Simulation summary

An O atom (bonded to O; one of 2 alike) of gaseous ozone (O3) (isolated-molecule calculation) was studied in CCSD(T) with a fixed core hole on r²SCAN+rVV10 geometries (remark: less sure, as its T1 diagnostic is high), where its O 1s core-level shift with respect to O bound to 2 H atoms in gaseous H2O equals 1.82 eV.

Within DFT-HSE06, the complex formed by interstitial O and substitutional S in diamond-cubic Ge (at the measured lattice, charge +1, spin 1/2, about C1 symmetry, nucleus: O with 2 Ge at 1.76 to 1.80 Å, part of the defect, 3.68 Å from the atom with the most spin) is found to have an oxygen-17 hyperfine interaction tensor eigenvalue closest to zero of -1.02 MHz, a principal component of A(¹⁷O) with the second-largest magnitude of -1.18 MHz, a largest-magnitude principal value of the ¹⁷O hyperfine tensor of -2.68 MHz and a core spin-polarisation contribution to A_iso(¹⁷O) of 0.29 MHz.

Within r²SCAN molecular dynamics, the recoil ejection of Ti from the surface of fluorinated anatase TiO2(001), with 4.7 terminal F per nm² (kick along the outward normal to the Ti atom, which has 5 Ti-O bonds to the surface and lies 1.67 Å below the highest atom, 1.28 nm² cell at 0 K, one trajectory after a recoil of 15.93 eV, the departing fragment being the kicked atoms with any ligands that hung on them, less any that have broken away) is found to have an upward displacement of the departing fragment at t = 6.91 fs of 0.54 angstrom, an upward displacement of the departing fragment at t = 14.71 fs of 1.07 angstrom, an upward displacement of the departing fragment at t = 22.19 fs of 1.51 angstrom, an upward displacement of the departing fragment at t = 33.7 fs of 2.04 angstrom, an upward displacement of the departing fragment at t = 48.89 fs of 2.51 angstrom and an upward displacement of the departing fragment at t = 65.46 fs of 3.04 angstrom.

Within rev-vdW-DF2, Al(CH3CH(CH2)CH3)3 adsorbed on Al-terminated RuAl(100) precovered with 13.6 O per nm² (surface cell area 1.61 nm²) (remark: this method missed its lab check on clean surfaces; the surface itself rearranges; the layer rearranges into a lower form than its reference; an adsorbed state may be short-lived; the search may have missed a lower arrangement of the layer; may include a further rebuilding of the surface; the clean surface was searched harder than the layer; it binds differently on the clean surface) is found to have a shift in adsorption energy vs. the clean surface (positive if weaker) of 0.13 eV.